Calculated properties

According to HSE06, LaCrSe3 (Pnma) has a computed Eg (direct) of 0.60 eV. According to r2SCAN, SrGa2Sn2 (I4/mmm) has an average volume per atom of 26.7 A^3/atom. At the r2SCAN level, TiV4Mo3 (P4/mmm) shows an average atomic basin volume of titanium from Bader analysis of 11.0 Å^3, an average atomic basin volume of vanadium from Bader analysis of 11.9 Å^3 and an average atomic basin volume of molybdenum from Bader analysis of 19.2 Å^3. According to r2SCAN, Y2FeAu (P4/mmm) has a computed Eg^SOC of 0.00 eV.